Calculated properties

compound & system & functional & remark & harmonic free energy of adsorption at 10 Pa (200 °C) [eV] & harmonic free energy of adsorption at 10 Pa (300 °C) [eV] & harmonic free energy of adsorption at 10 Pa (400 °C) [eV] \\
\hline
CH$_3$NCH$_2$(ads) on TaSi$_2$(10$\bar{1}$2) with Si termination & - & rev-vdW-DF2 & this method missed its lab check on binding energies & -0.52 & -0.24 & 0.04 \\
AlH2(iPr-amd) adsorbed on Al/Co-terminated CoAl(110) & iPr-amd: N,N'-diisopropylacetamidinate & RPBE//rev-vdW-DF2 & the same calculation in rev-vdW-DF2 missed its lab check on binding energies & -1.11 & -0.82 & -0.53 \\
CH$_3$C(O)NCH$_2$ adsorbed on the Cu (111) facet & - & rev-vdW-DF2 & this method missed its lab check on binding energies & 0.12 & 0.41 & 0.70 \\
BF$_3$ adsorbed on the W (110) facet & - & optB88-vdW//rev-vdW-DF2 & the same calculation in rev-vdW-DF2 missed its lab check on binding energies & 0.56 & 0.80 & 1.04 \\
Ni(iPr-amd)2 adsorbed on Al/Ni-terminated NiAl(110) & iPr-amd: N,N'-diisopropylacetamidinate & r²SCAN+rVV10//rev-vdW-DF2 & the same calculation in rev-vdW-DF2 missed its lab check on binding energies & -0.52 & -0.16 & 0.20 \\
CH$_2$CHC(O)CHCHCCH adsorbed on the Mo (110) facet & - & optB88-vdW//rev-vdW-DF2 & the same calculation in rev-vdW-DF2 missed its lab check on binding energies & -5.32 & -4.96 & -4.60 \\
NH3 adsorbed on Mo/Si-terminated tetragonal MoSi2(110) & - & rev-vdW-DF2 & this method missed its lab check on binding energies & -0.06 & 0.15 & 0.37 \\
RhCp(CO)2 adsorbed on Rh(211) & - & r²SCAN+rVV10//rev-vdW-DF2 & the same calculation in rev-vdW-DF2 missed its lab check on binding energies; a bond is so stretched that an adsorbate may be little more than its pieces; the slab's lower magnetic state isn't used & -3.99 & -3.69 & -3.40 \\
SiI3OC(CH3)(CHC(CH3)(O)) adsorbed on Ni/Si-terminated NiSi(111) & - & rev-vdW-DF2 & this method missed its lab check on binding energies; a lower, chelated state may have been missed & -0.80 & -0.47 & -0.15 \\
Mo/N-terminated β-Mo$_2$N(001) with adsorbed CH$_3$ & - & RPBE//rev-vdW-DF2 & the same calculation in rev-vdW-DF2 missed its lab check on binding energies & -0.43 & -0.19 & 0.05 \\
CH$_3$C(CH$_2$)CH$_3$ on the Al/Sc-terminated (111) surface of Al$_3$Sc & - & rev-vdW-DF2 & this method missed its lab check on binding energies & 0.54 & 0.78 & 1.01 \\
Al(CH$_3$)$_3$ adsorbed on the Ru (10$\bar{1}$1) facet & - & optB88-vdW//rev-vdW-DF2 & the same calculation in rev-vdW-DF2 missed its lab check on binding energies; some starts fell apart, so it may be short-lived & -0.86 & -0.58 & -0.30 \\